DFT results

HSE06 run on Li6YLuAs4 (No. 12), (100) plane strained biaxially by +1% finished: lowest optical phonon frequency at Γ (imaginary shown as negative) = 83.72 cm⁻¹
PBEsol run on LiYAl4 (No. 164) finished: intrinsic resistivity at 300 K = 34.6 μΩ-cm
optPBE-vdW run on InGa5P3Sb3 (No. 156) finished: volume = 26.6 A^3/atom
r²SCAN run on GaAlPSb (No. 115) finished: formation enthalpy = -0.35 eV atom⁻¹
PET-OMat-S+D3(BJ) (machine-learned potential) run on B1 ZnO, uniaxial strain ∥ [001]: +1.5%, transverse dimensions constant finished: energy relative to the unstrained structure = 1.514 meV atom⁻¹, axial stress under uniaxial loading (tensile positive) = 3.158 GPa
SevenNet-l3i5 (machine-learned potential) run on Ti2Zn2NiCuAl2 (No. 115) finished: Hill-averaged shear modulus GH = 23.15 GPa, VRH Young's modulus = 65.21 GPa, elastic stiffness constant C11 = 175.2 GPa, elastic stiffness constant C12 = 70.59 GPa, elastic stiffness constant C13 = 112.0 GPa, elastic stiffness constant C33 = 126.5 GPa
LDA (VWN) run on TiHfSSe3 (P3m1), at 1 GPa finished: N(E) within ~0.2 eV of EF = 0.191 states/eV per atom
LDA run on GeSi3 (No. 160), (0001) plane strained biaxially by +0.8% finished: computed energy gap = 0.43 eV